DFT results

Crystal; Space group; System; Theory; Remark; Result; measured
potassium sodium barium oxide (K5Na13Ba9O18); P31m; -; HSE06 hybrid DFT; -; calculated energy gap 3.65 eV; -
iron antimonide (Fe3Sb); P63/mmc; elements: metals; r2SCAN meta-GGA; -; energy cost of the most favourable interchange of two atoms of different species 2.49 eV; -
potassium scandium zirconium oxide (KSc9Zr4O2); P-6m2; -; r2SCAN meta-GGA; the magnetic order is undecided; "maximum magnetic moment on an individual atom 0.49 Bohr magnetons; magnetic polarization J 0.18 T; magnitude of the spin polarization at the Fermi level 0.00 %; magnetic energy difference ΔE = E_other − E_FM (lowest-energy other order) 0.0 meV per magnetic atom"; -
nickel indium tantalum telluride (Ni8In4TaTe8); P63/mmc; (10-10)-oriented surface; r2SCAN meta-GGA; on (10−10), next to Ni; "activation barrier E_a for dissociative adsorption of CH4(g) calculated with the r2SCAN functional 1.39 eV; transition-state energy E_TS for dissociative adsorption of CH4 (r²SCAN) 1.39 eV; adsorption energy ΔE_ads of CH4 dissociated into neighboring fragments, calculated with r2SCAN 1.37 eV"; -
Ge28MgMoSe24Te6; P1; -; r2SCAN meta-GGA; the magnetic order is undecided; net magnetization 0.06 Bohr magnetons per atom; -
changchengite (BiIrS); -; H_i center; r2SCAN, against HSE06's band edges; -; formation energy of H_i⁺ at the VBM 0.86 eV; -
beryllium aluminum oxide (BeAl2O4); Fd-3m; -; DFT (PBEsol); -; net magnetization 0.00 Bohr magnetons per atom; -
ordered BeGe0.5Si0.5P2; I-4; -; r2SCAN meta-GGA; -; calculated energy gap 1.09 eV; -
nickel phosphide (NiP); Pbca; (001)-oriented surface, NM calculation; r2SCAN meta-GGA; -; WF 5.19 eV; -
scandium titanium nitride (Sc2Ti3N6); C2/m; He_i center; r2SCAN meta-GGA; -; change in total magnetic moment of the cell on adding one He atom 0.00 Bohr magnetons; -
copper platinum iodide (Cu2PtI3); Imm2; -; r2SCAN meta-GGA; -; "density 7.05 g/cm^3; energy above the lowest-energy combination of other phases 282 meV atom⁻¹; cohesive energy of the solid 2.82 eV per atom; density of states at the Fermi level 0.39 per eV per atom"; -
gallium vanadium oxide (GaVO4); P3121; -; r2SCAN meta-GGA; -; net magnetization 0.00 Bohr magnetons per atom; -
molybdenum technetium boride (MoTc2B); Cmcm; -; r2SCAN meta-GGA; -; "shear modulus 167 GPa; Young's modulus (Y) 428 GPa"; -
hafnium vanadium oxide (HfVO3); R-3; (01-12)-oriented surface; r2SCAN meta-GGA; -; γ_surf 1.51 J m-2; -
Mg-Pd-Cu compound Mg2PdCu; Fm-3m; -; r2SCAN meta-GGA; -; "shear modulus 36 GPa; Young's modulus (Y) 95 GPa"; -
calcium indium oxide (Ca3In4O9); C2/m; -; r2SCAN+rVV10; -; net magnetization 0.00 Bohr magnetons per atom; -
ordered In0.2Ga0.8Sb; Cmc21; (110)-oriented surface; r2SCAN meta-GGA; -; γ_surf 0.47 J m-2; -
copper hafnium iodide (Cu2HfI6); P1; -; r2SCAN meta-GGA; -; r2SCAN-calculated ε_inf 5.07; -
strontium ruthenium oxide (Sr5RuO8); Pbam; -; DFT (PBEsol); -; mean atomic volume 15.0 Å3/atom; -
W-Mn-Ni-Hg compound WMn4Ni8Hg8; P4/m; -; r2SCAN meta-GGA; the magnetic order is undecided; net magnetization 0.78 Bohr magnetons per atom; -
O3RbSb; P6322; -; r2SCAN+rVV10; -; net magnetization 0.00 Bohr magnetons per atom; -
HLuO2; Pnma; -; HSE06 hybrid DFT; -; calculated minimum direct band gap 6.13 eV; -
K4Li2CaSiAs4; I-42m; -; r2SCAN+rVV10; -; net magnetization 0.00 Bohr magnetons per atom; -
manganese gallium selenide (Mn4GaSe8); F-43m; -; r2SCAN meta-GGA; -; "maximum magnetic moment on an individual atom 3.78 Bohr magnetons; magnetic polarization J 0.61 T; magnitude of the spin polarization at the Fermi level 94 %; magnetic energy difference ΔE = E_other − E_FM (lowest-energy other order) 37 meV per magnetic atom"; -
calcium iron silicide (CaFe4Si2); P42/mnm; -; r2SCAN, with faces that a learned potential relaxed and DFT didn't; -; E_form of a 5 nm particle from MLFF-relaxed slabs not re-relaxed in DFT 0.014 eV per atom; -
Fe-Rh-Al compound FeRhAl2; I4/mmm; -; r2SCAN meta-GGA; -; mean atomic volume 13.0 Å3/atom; -
cadmium sulfide (CdS); P63/mmc; -; r2SCAN+rVV10; -; calculated minimum direct band gap 1.72 eV; CdS (wurtzite, P63mc): band gap 2.42 eV (at Γ)
scandium indium selenide (ScInSe2); R-3m; -; r2SCAN+rVV10; -; formation energy from the elements -1.36 eV per atom; -
β-MgO4S; -; -; a fit to the RPA's screening (on r2SCAN's bands); -; screening parameter μ 1.45 Å⁻¹; -
YbSiN2; I-42d; neutral N vacancy, N-rich; r2SCAN meta-GGA; -; E_f 4.41 eV; -
Se2S7; P31; As on Se's site; the study of a defect (r2SCAN+rVV10, against HSE06's band edges); -; defect formation energy at mid-gap under the most favorable growth conditions 1.22 eV; -
nickel copper silicide (Ni3CuSi8); Pm-3m; H_i center; r2SCAN meta-GGA; -; "E_bind (single H interstitial) -1.36 eV; excess volume of the cell with one added H atom over the pristine cell 1.0 Å3; change in total magnetic moment of the cell on adding one H atom 0.00 Bohr magnetons"; -